amorphous In-Ga-Zn oxide (In:Ga:Zn = 2:1:3), Zn atom (bonded to 4 O; to 5 O without the defect; 2.53 Å from the defect) at interstitial H (charge -1; as H on metal; nearest metals Zn at 1.7 Å, Zn at 1.7 Å, Zn at 2.5 Å, Zn at 2.7 Å and In at 3.0 Å) by LAK on r2SCAN geometries (remark: such values missed their lab check; a learned potential made the glass; usually not the lowest form at this charge; includes a lasting rearrangement of the glass) -> quadrupole coupling C_Q of ⁶⁷Zn 30.5 MHz
a-GaZnO (Ga:Zn = 1:1), Zn atom (bonded to 4 O; 2.65 Å from the defect) at interstitial H (charge -1; as a hydroxyl; nearest metals Ga at 2.4 Å, Ga at 2.6 Å, Zn at 2.7 Å, Ga at 2.8 Å and Ga at 2.8 Å) by DFT-r2SCAN (remark: such values missed their lab check; a learned potential made the glass; metals trap two of the electrons; the sign means little, as η is near 1) -> quadrupole coupling C_Q of ⁶⁷Zn -24.8 MHz, field-gradient asymmetry η 0.94
amorphous Ga-Zn oxide (Ga:Zn = 1:5), Zn atom (bonded to 5 O; 3.70 Å from the defect) at interstitial H (charge -1; as a hydroxyl; nearest metals Zn at 2.5 Å, Zn at 2.5 Å, Zn at 2.6 Å, Zn at 2.6 Å and Zn at 2.9 Å) by HSE06 on r2SCAN geometries (remark: such values missed their lab check; a learned potential made the glass; it may ionize in a larger cell; metals trap two of the electrons, and in HSE06 such forms are almost never as stable as charge +1; includes a lasting rearrangement of the glass) -> quadrupole coupling C_Q of ⁶⁷Zn -37.0 MHz
a-InZnO (In:Zn = 1:2), Zn atom (bonded to 4 O; to 5 O without the defect; 3.73 Å from the defect) at an O vacancy (charge 0; the missing O was bonded to 3 In and 2 Zn; nearest metals Zn at 1.6 Å, In at 1.9 Å, In at 2.4 Å, Zn at 2.4 Å and In at 2.7 Å) by DFT-r2SCAN (remark: such values missed their lab check; a learned potential made the glass; includes a lasting rearrangement of the glass) -> quadrupole coupling C_Q of ⁶⁷Zn 15.3 MHz, field-gradient asymmetry η 0.63
amorphous In-Zn oxide (In:Zn = 1:3), Zn atom (bonded to 4 O at 1.97 to 2.03 Å), defect-free, quenched sample 6 by DFT-r2SCAN (remark: such values missed their lab check; a learned potential made the glass) -> quadrupole coupling C_Q of ⁶⁷Zn 15.3 MHz, field-gradient asymmetry η 0.71
a-InZnO (In:Zn = 1:5), Zn atom (bonded to 4 O at 1.95 to 2.02 Å), defect-free, quenched sample 3 by DFT-r2SCAN (remark: such values missed their lab check; a learned potential made the glass) -> quadrupole coupling C_Q of ⁶⁷Zn 12.3 MHz, field-gradient asymmetry η 0.36
a-GaZnO (Ga:Zn = 1:2), Zn atom (bonded to 4 O; 3.55 Å from the defect) at an O vacancy (charge 0; the missing O was bonded to 1 Ga and 2 Zn; nearest metals Zn at 1.6 Å, Zn at 1.6 Å, Ga at 1.6 Å, Zn at 3.3 Å and Zn at 3.4 Å) by HSE06 on r2SCAN geometries (remark: such values missed their lab check; a learned potential made the glass) -> quadrupole coupling C_Q of ⁶⁷Zn -24.6 MHz
amorphous indium gallium zinc oxide with an atomic ratio of In:Ga:Zn = 5:1:6, Zn atom (bonded to 3 O; 3.15 Å from the defect) at an O vacancy with one H 2.7 Å away (charge -1; as H on metal; the missing O was bonded to 1 In, 1 Ga and 1 Zn; the metals nearest to the vacant site are Ga at 1.6 Å, Zn at 1.7 Å, In at 2.3 Å, Zn at 3.2 Å and Zn at 3.7 Å) by LAK on r2SCAN geometries (remark: such values missed their lab check; a learned potential made the glass; it may ionize in a larger cell; metals trap two of the electrons, and in HSE06 such forms are almost never as stable as charge +1) -> quadrupole coupling C_Q of ⁶⁷Zn 52.3 MHz
InGaZnO4 with an amorphous structure, Zn atom (bonded to 4 O; 3.91 Å from the defect) at interstitial H (charge -1; as H on metal; nearest metals In at 1.8 Å, In at 2.2 Å, Zn at 2.4 Å, Ga at 3.1 Å and Ga at 3.3 Å) by DFT-r2SCAN (remark: such values missed their lab check; a learned potential made the glass; usually not the lowest form at this charge; includes a lasting rearrangement of the glass) -> quadrupole coupling C_Q of ⁶⁷Zn 25.0 MHz, field-gradient asymmetry η 0.57
amorphous indium gallium zinc oxide with an atomic ratio of In:Ga:Zn = 4:1:1, Zn atom (bonded to 4 O; 3.43 Å from the defect) at an O vacancy holding one H (charge +1; as H on metal; the missing O was bonded to 3 In; nearest metals In at 2.1 Å, In at 2.3 Å, In at 2.5 Å, In at 3.1 Å and In at 3.2 Å) by LAK on r2SCAN geometries (remark: such values missed their lab check; a learned potential made the glass) -> quadrupole coupling C_Q of ⁶⁷Zn -26.5 MHz
amorphous indium gallium zinc oxide with an atomic ratio of In:Ga:Zn = 2:1:2, Zn atom (bonded to 4 O; 3.48 Å from the defect) at an O vacancy holding one H (charge -1; as H on metal; the missing O was bonded to 2 In and 2 Zn; nearest metals In at 2.0 Å, Zn at 2.0 Å, In at 2.1 Å, Zn at 2.3 Å and Ga at 3.4 Å) by DFT-r2SCAN (remark: such values missed their lab check; a learned potential made the glass; it may ionize in a larger cell; metals trap two of the electrons, and in HSE06 such forms are almost never as stable as charge +1) -> quadrupole coupling C_Q of ⁶⁷Zn 17.6 MHz, field-gradient asymmetry η 0.22
a-GaZnO (Ga:Zn = 2:1), Zn atom (with a share of the trapped electrons; neighbours O at 1.98, 2.05 and 2.15 Å; nearest metal Zn at 2.45 Å; 4.13 Å from the defect) at interstitial H (charge -1; as a hydroxyl; nearest metals Zn at 2.3 Å, Ga at 2.4 Å, Ga at 2.5 Å, Zn at 2.6 Å and Ga at 3.3 Å) by LAK on r2SCAN geometries (remark: such values missed their lab check; a learned potential made the glass; it may ionize in a larger cell; metals trap two of the electrons) -> quadrupole coupling C_Q of ⁶⁷Zn 18.2 MHz, field-gradient asymmetry η 0.78
a-InZnO (In:Zn = 1:1), Zn atom (bonded to 4 O at 1.97 to 2.08 Å), defect-free, quenched sample 6 by DFT-r2SCAN (remark: such values missed their lab check; a learned potential made the glass) -> quadrupole coupling C_Q of ⁶⁷Zn 31.2 MHz, field-gradient asymmetry η 0.57
amorphous indium gallium zinc oxide with an atomic ratio of In:Ga:Zn = 2:3:1, Zn atom (bonded to 4 O at 1.86 to 2.05 Å), defect-free, quenched sample 5 by HSE06 on r2SCAN geometries (remark: such values missed their lab check; a learned potential made the glass) -> quadrupole coupling C_Q of ⁶⁷Zn 27.1 MHz
amorphous indium gallium zinc oxide with an atomic ratio of In:Ga:Zn = 1:1:2, Zn atom (bonded to 4 O at 1.94 to 1.97 Å), defect-free, quenched sample 7 by HSE06 on r2SCAN geometries (remark: such values missed their lab check; a learned potential made the glass; the sign means little, as η is near 1) -> quadrupole coupling C_Q of ⁶⁷Zn 16.2 MHz
amorphous indium gallium zinc oxide with an atomic ratio of In:Ga:Zn = 1:3:2, Zn atom (bonded to 5 O; 2.88 Å from the defect) at interstitial H (charge +1; as a hydroxyl; nearest metals Zn at 2.3 Å, In at 2.6 Å, Ga at 2.8 Å, Zn at 2.9 Å and Ga at 2.9 Å) by LAK on r2SCAN geometries (remark: such values missed their lab check; a learned potential made the glass; includes a lasting rearrangement of the glass) -> quadrupole coupling C_Q of ⁶⁷Zn -27.1 MHz
amorphous indium gallium zinc oxide with an atomic ratio of In:Ga:Zn = 1:1:4, Zn atom (bonded to 4 O; to 5 O without the defect; 2.27 Å from the defect) at an O vacancy holding one H (charge -1; as H on metal; the missing O was bonded to 2 Ga and 2 Zn; nearest metals Zn at 1.3 Å, Ga at 1.9 Å, Ga at 2.4 Å, Zn at 2.5 Å and Zn at 2.9 Å) by HSE06 on r2SCAN geometries (remark: such values missed their lab check; a learned potential made the glass; metals trap two of the electrons, and in HSE06 such forms are almost never as stable as charge +1) -> quadrupole coupling C_Q of ⁶⁷Zn 14.3 MHz
amorphous indium gallium zinc oxide with an atomic ratio of In:Ga:Zn = 5:1:3, Zn atom (bonded to 4 O; 3.25 Å from the defect) at an O vacancy (charge +2; the missing O was bonded to 2 In and 1 Ga; nearest metals In at 1.4 Å, In at 2.5 Å, Zn at 2.9 Å, Ga at 3.0 Å and Zn at 3.3 Å) by LAK on r2SCAN geometries (remark: such values missed their lab check; a learned potential made the glass; includes a lasting rearrangement of the glass) -> quadrupole coupling C_Q of ⁶⁷Zn 21.2 MHz
amorphous indium gallium zinc oxide with an atomic ratio of In:Ga:Zn = 1:3:6, Zn atom (bonded to 4 O; 3.73 Å from the defect) at an O vacancy (charge +2; the missing O was bonded to 1 Ga and 3 Zn; nearest metals Zn at 2.0 Å, Zn at 2.5 Å, Zn at 2.8 Å, Zn at 2.8 Å and Ga at 3.0 Å) by LAK on r2SCAN geometries (remark: such values missed their lab check; a learned potential made the glass; includes a lasting rearrangement of the glass) -> quadrupole coupling C_Q of ⁶⁷Zn -21.0 MHz